Simulation summary

Within HISS, an O vacancy with added 2 H near the interface of Al2O3 on GaN(0001) (0.8 Å into the amorphous Al2O3 from interface 1, the Ga face, (0001), of GaN against Al2O3) (remark: one site in one model; the same calculation in HSE06 missed its lab check) is found to have a +2/0 CTL relative to the GaN VBM of 2.70 eV.
Within HSE06, an O vacancy with added Cl near the interface of SiO2 on the polar faces of GaN (0.7 Å into the amorphous SiO2 from interface 1, the Ga face, (0001), of GaN against SiO2) (remark: one site in one model; includes a wider rearrangement of the stack; this method missed its lab check) is found to have a +1/-1 CTL relative to the GaN VBM of 2.78 eV.